First-principles data

Compound, Symmetry, System, Theory, Remark, Result, observed
C, -, "P at a substitutional site in a sheet, on 1 of 32 sublattice sites", DFT-PBEsol, -, total spin moment ms of the cell 1 μB, -
In2AlGa5N2As6, Cm, -, PBE+D2, doubtful: it includes the strain energy of another functional's geometry, enthalpy of mixing ΔH_mix from the Pmm2 end members InGa3NAs3 and InAl3NAs3 -7.139 meV atom⁻¹, -
copper telluride CuTe, -, "neutral Te vacancy in a sheet, 32 atoms/cell", DFT (LDA), doubtful, E_vac − EF 4.77 eV, -
ordered Sn0.5Ge0.5S2, "P2/m, No. 10", -, DFT (LDA), -, formation energy from the elements -0.47 eV per atom, -
Cd3SeTe2, Imm2, -, DFT-PBE, doubtful: it includes the strain energy of another functional's geometry, formation energy from the elements -0.49 eV per atom, -
epsilon-GaTe, -, "Te-site P (site 1 of 2), on 1 of 16 sublattice sites", DFT (LDA), doubtful: it includes the strain energy of another functional's geometry, substitution energy E_sub 0.60 eV, -
WSSe, R3m, "sheet, 3 layers", rSCAN, doubtful, electron affinity (EA) 3.39 eV, -
SnSSe, P3m1, "sheet, 5 layers", HSE03, doubtful, ionization energy 6.75 eV, -
Pd4SeO3, I-42m, -, DFT (LDA), -, formation energy from the elements -0.50 eV per atom, -
manganese rhodium phosphide MnRhP4, "P2/m, No. 10", "neutral H interstitial, 24 atoms/cell", DFT (LDA), -, density of states N(E) averaged over approximately EF ± 0.4 eV 0.247 states/eV per atom, -
Pd-Co compound PdCo5, "P-6m2, No. 187", -, DFT-PBE, -, cell parameter a 2.570 Å; lattice parameter c 12.30 Å, -
9R-ZnS, "R3m, No. 160", -, HSE06+D3(BJ), -, computed smallest direct gap 3.672 eV, "ZnS (cubic, F-43m): band gap = 3.68 eV (298 K)"